DFT results

We ran LDA on C5H12Cl2N4OZn (P-1) and found that its calculated lowest direct band-gap energy E_dir is 4.260 eV. When Cs₃MoO₈ (I4̄2m) is calculated with PET-OMat-S (machine-learned potential), the cell volume per atom is 20.0 Å³/atom. When Ba₄CuAgSb₂O₈ (I4/mmm) is calculated with MACE-MPA-0 (machine-learned potential), the minimum optical phonon frequency ω_min at the Γ point (imaginary modes negative) is -189.8 cm⁻¹. We ran vdW-DF3-opt2 on CsPdAu₃C₆N₆ (P312) (remark: doubtful: it includes the strain energy of another functional's geometry) and found that its formation enthalpy is 0.35 eV per atom. When La₂NiHfO₆ (R3̄) is calculated with HSE06 (remark: not the ground state), the formation enthalpy is -3.16 eV per atom. When Ba2NiCuAs2 (P-6m2) is calculated with MACE-MPA-0 (machine-learned potential), the K_0 is 52 GPa. When C₂H₄N₂S₂ (P2₁/c) is calculated with GW (G0W0 from HSE06), the calculated energy gap is 4.50 eV. When Au6In5Bi (R32) (+4.5% uniaxial strain along [1-100]) is calculated with HSE12, the calculated energy gap is 0.00 eV. When ordered Sc₂MnFeSi₁.₅Ge₀.₅ (Pm) (-1.5% biaxial strain in the (010) plane) is calculated with HSE06, the net magnetic moment μ is 1.08 μ_B/atom. When HfOCl2 (R3m) (at 0.5 GPa) is calculated with vdW-DF3-opt2, the calculated lowest direct band-gap energy E_dir is 2.857 eV. When Na₂MgH₄ (I4/mmm) is calculated with AM05 (remark: doubtful), the electron effective mass is 0.45 m0. When Rh2CoBi (I4/mmm) is calculated with r2SCAN, the c12 is 125.7 GPa, the c13 is 145.3 GPa, the c33 is 255.4 GPa, the c44 is 59.44 GPa, the largest single-site spin moment (m_max) is 2.037 Bohr magnetons and the orbital moment m_orb of the most strongly magnetic element is 0.091 Bohr magnetons.